According to r²SCAN, Ga3InBa (space group No. 107) has an electrons per atom (filled shells, Ba 5p) of 5.9, a band centre from the Fermi level (filled shells, Ba 5p) of -13.87 eV, an electrons per atom (filled shells, In 5s) of 1.1, a band centre from the Fermi level (filled shells, In 5s) of -5.97 eV, an electrons per atom (filled shells, In 5p) of 2.3 and a band centre from the Fermi level (filled shells, In 5p) of -3.03 eV.

At the r2SCAN+rVV10 level, AgMgBaSb2 (space group No. 119) shows a field gradient Vzz (Ba) of 3.27 ×10²¹ V/m², a field gradient's asymmetry (Ba) of 0.00, a quadrupole coupling size (Ba) of 18.7 MHz, a highest NQR line (Ba) of 9.34 MHz, a field gradient Vzz (Mg) of 0.15 ×10²¹ V/m² and a field gradient's asymmetry (Mg) of 0.00.

At the r2SCAN+rVV10 level, KIn2Sn2Cl7 (space group Imm2) shows an electrons per atom (filled shells, K 3p) of 6.0, a band centre from the valence band top (filled shells, K 3p) of -13.83 eV, an electrons per atom (filled shells, In 5s) of 1.8, a band centre from the valence band top (filled shells, In 5s) of -2.96 eV, an electrons per atom (filled shells, In 5p) of 0.8 and an electrons per atom (filled shells, Sn 5s) of 1.8.

According to r²SCAN, CsCl-type PdSc has a unscreened plasma energy of free electrons of 6.77 eV, a lowest plasmon of 10.72 eV, a plasmonic quality −ε1/ε2 at 633 nm of 0.98, a sunlight absorbed by an opaque piece of 37 %, a daylight through a 10 nm film of 60 % and a mean interband ε2 from 800 to 2500 nm of 8.8.

According to r2SCAN+rVV10, Tl3AgNp2S6 (space group C2/m) has a hole mass (at 8° from [10−1]) of 0.54 m_e, a hole mass (along b) of 1.4 m_e and a hole mass (at 16° from [101]) of 1.8 m_e.

At the r²SCAN level, Ga2Ag3Ca2 (space group No. 12) shows an elastic constant (C44) of 39.6 GPa, an elastic constant (C55) of 19.2 GPa, an elastic constant (C66) of 28.8 GPa, an elastic constant (C15) of -3.7 GPa, an elastic constant (C25) of -2.8 GPa and an elastic constant (C35) of 11.2 GPa.

At the r²SCAN level, Ca4Al6O13 (space group I-43m) shows a bulk modulus of 101 GPa.

At the HSE06 level, NaInAs2O7 (space group C2/c) shows a theoretical least direct gap of 4.63 eV and a theoretical band gap with spin-orbit coupling of 4.63 eV.